{"formula": "tetragonal FePt9Ga2", "sg": "P4/mmm", "xc": "r2SCAN + spin-orbit coupling", "orbital moments (spins along a, Fe) [μB]": 0.052, "orbital moments (spins along b, Fe) [μB]": 0.058}
{"formula": "orthorhombic VIrSi", "sg": "Pnma", "xc": "r2SCAN + spin-orbit coupling", "orbital moments (spins along a, V) [μB]": 0.034, "orbital moments (spins along a, Ir) [μB]": 0.010, "orbital moments (spins along b, V) [μB]": 0.032, "orbital moments (spins along b, Ir) [μB]": 0.005}
{"formula": "tetragonal Ba2MnPt3Sb4", "sg": "P-4m2", "xc": "r2SCAN + spin-orbit coupling", "orbital moments (spins along c, Mn) [μB]": 0.012, "orbital moments (spins along [110], Mn) [μB]": 0.023}
{"formula": "α-Fe2O3", "sg": "R-3c", "xc": "r2SCAN + spin-orbit coupling", "orbital moments (spins along c, Fe) [μB]": 0.017, "orbital moments (spins along a, Fe) [μB]": 0.017}
{"formula": "hexagonal Zr3Mn2In3", "sg": "P-62m", "xc": "r2SCAN + spin-orbit coupling", "orbital moments (spins along c, Zr) [μB]": -0.023, "orbital moments (spins along c, Mn) [μB]": 0.004, "orbital moments (spins along a, Zr) [μB]": -0.022, "orbital moments (spins along a, Mn) [μB]": 0.003}
{"formula": "tetragonal CaFeRhAs2", "sg": "I-4m2", "xc": "r2SCAN + spin-orbit coupling", "orbital moments (spins along [1 −1 0], Fe) [μB]": 0.069, "orbital moments (spins along c, Fe) [μB]": 0.047}
{"formula": "triclinic C10H14B2Cl4MnN2O4", "sg": "P-1", "xc": "r2SCAN + spin-orbit coupling", "orbital moments (spins along [1 −0.78 −0.06], Mn) [μB]": 0.005, "orbital moments (spins along [1 0.02 0.69], Mn) [μB]": 0.004}
{"formula": "tetragonal FeCo2Al4", "sg": "I4/mmm", "xc": "r2SCAN + spin-orbit coupling", "orbital moments (spins along c, Fe) [μB]": 0.032, "orbital moments (spins along c, Co) [μB]": 0.035, "orbital moments (spins along a, Fe) [μB]": 0.040, "orbital moments (spins along a, Co) [μB]": 0.035}
{"formula": "triclinic Fe2Co", "sg": "P-1", "xc": "r2SCAN + spin-orbit coupling", "orbital moments (spins along [1 −0.40 0.27], Co) [μB]": 0.074, "orbital moments (spins along [−0.14 1 0.63], Co) [μB]": 0.075}
{"formula": "monoclinic Co3Pt", "sg": "C2/m", "xc": "r2SCAN + spin-orbit coupling", "orbital moments (spins along [−0.61 0 1], Pt) [μB]": 0.091}
{"formula": "monoclinic MnGeI4", "sg": "C2/m", "xc": "r2SCAN + spin-orbit coupling", "orbital moments (spins along [1 0 0.72], Mn) [μB]": 0.027}
{"formula": "tetragonal Au2MnSn", "sg": "P4/mmm", "xc": "r2SCAN + spin-orbit coupling", "orbital moments (spins along c, Mn) [μB]": -0.001, "orbital moments (spins along c, Sn) [μB]": -0.002, "orbital moments (spins along a, Mn) [μB]": -0.007, "orbital moments (spins along a, Sn) [μB]": -0.006}
{"formula": "cubic Mn3FeN", "sg": "Pm-3m", "xc": "r2SCAN + spin-orbit coupling", "orbital moments (spins along c, Mn) [μB]": 0.007, "orbital moments (spins along c, Fe) [μB]": 0.062, "orbital moments (spins along a, Mn) [μB]": 0.007, "orbital moments (spins along a, Fe) [μB]": 0.052}
{"formula": "TiMnSb", "sg": "Pnma", "xc": "r2SCAN + spin-orbit coupling", "orbital moments (spins along a, Mn) [μB]": 0.033, "orbital moments (spins along b, Ti) [μB]": -0.017, "orbital moments (spins along b, Mn) [μB]": 0.030}
{"formula": "monoclinic ZnMnN", "sg": "Cm", "xc": "r2SCAN + spin-orbit coupling", "orbital moments (spins along [0.58 0 1], Mn) [μB]": -0.004, "orbital moments (spins along b, Mn) [μB]": 0.001}
{"formula": "monoclinic Fe3Pd2Pt2", "sg": "C2/m", "xc": "r2SCAN + spin-orbit coupling", "orbital moments (spins along [−0.96 0 1], Pd) [μB]": 0.014, "orbital moments (spins along [−0.96 0 1], Pt) [μB]": 0.116, "orbital moments (spins along [0.58 0 1], Pd) [μB]": 0.010, "orbital moments (spins along [0.58 0 1], Pt) [μB]": 0.097}
{"formula": "MgMnPt4Ga2", "sg": "C2/m", "xc": "r2SCAN + spin-orbit coupling", "orbital moments (spins along [0.19 0 1], Mn) [μB]": 0.026, "orbital moments (spins along [1 0 0.03], Mn) [μB]": 0.025}
{"formula": "orthorhombic SrLaNi10", "sg": "Pmmm", "xc": "r2SCAN + spin-orbit coupling", "orbital moments (spins along a, La) [μB]": -0.008, "orbital moments (spins along b, La) [μB]": -0.008}
{"formula": "Ca2FePt3Si4", "sg": "P-4m2", "xc": "r2SCAN + spin-orbit coupling", "orbital moments (spins along c, Fe) [μB]": 0.017, "orbital moments (spins along a, Fe) [μB]": 0.115}
{"formula": "triclinic Li6Ru2O7", "sg": "P-1", "xc": "r2SCAN + spin-orbit coupling", "orbital moments (spins along [1 0.43 0.18], Ru) [μB]": 0.017, "orbital moments (spins along [−0.63 1 0.18], Ru) [μB]": 0.038}
{"formula": "orthorhombic calcium manganate", "sg": "Imma", "xc": "r2SCAN + spin-orbit coupling", "orbital moments (spins along a, Mn) [μB]": -0.015, "orbital moments (spins along b, Mn) [μB]": -0.015}
{"formula": "orthorhombic Y2CoRhGa", "sg": "Imm2", "xc": "r2SCAN + spin-orbit coupling", "orbital moments (spins along c, Y) [μB]": -0.005}
{"formula": "tetragonal NbFe2B2", "sg": "I4/mmm", "xc": "r2SCAN + spin-orbit coupling", "orbital moments (spins along a, Nb) [μB]": -0.006, "orbital moments (spins along a, Fe) [μB]": 0.045}
{"formula": "orthorhombic Rh2VGe", "sg": "Pmmn", "xc": "r2SCAN + spin-orbit coupling", "orbital moments (spins along [1 0.69 0], V) [μB]": 0.007}
{"formula": "tetragonal MgTi2CrIr2Al2", "sg": "P-4m2", "xc": "r2SCAN + spin-orbit coupling", "orbital moments (spins along b, Cr) [μB]": 0.037, "orbital moments (spins along c, Cr) [μB]": 0.035}
{"formula": "rhombohedral Mn2Co4GaSi", "sg": "R-3m", "xc": "r2SCAN + spin-orbit coupling", "orbital moments (spins along c, Mn) [μB]": 0.016, "orbital moments (spins along a, Mn) [μB]": 0.016}
{"formula": "MgRhPd6", "sg": "P4/mmm", "xc": "r2SCAN + spin-orbit coupling", "orbital moments (spins along c, Rh) [μB]": 0.093, "orbital moments (spins along a, Rh) [μB]": 0.129}
{"formula": "tetragonal CrNiPt6", "sg": "P4/mmm", "xc": "r2SCAN + spin-orbit coupling", "orbital moments (spins along c, Ni) [μB]": 0.016, "orbital moments (spins along a, Ni) [μB]": 0.007}
{"formula": "hexagonal Sc2Fe3Ge", "sg": "P63/mmc", "xc": "r2SCAN + spin-orbit coupling", "orbital moments (spins along c, Fe) [μB]": 0.049, "orbital moments (spins along a, Fe) [μB]": 0.045}
{"formula": "tetragonal FePd3Cu2", "sg": "P4/mmm", "xc": "r2SCAN + spin-orbit coupling", "orbital moments (spins along c, Fe) [μB]": 0.054, "orbital moments (spins along a, Fe) [μB]": 0.042}
{"formula": "tetragonal MoPt12Ga3", "sg": "P4/mmm", "xc": "r2SCAN + spin-orbit coupling", "orbital moments (spins along c, Mo) [μB]": 0.038, "orbital moments (spins along a, Mo) [μB]": 0.028}
{"formula": "rhombohedral Ti2MnCo9", "sg": "R3m", "xc": "r2SCAN + spin-orbit coupling", "orbital moments (spins along c, Mn) [μB]": 0.017, "orbital moments (spins along a, Mn) [μB]": 0.014}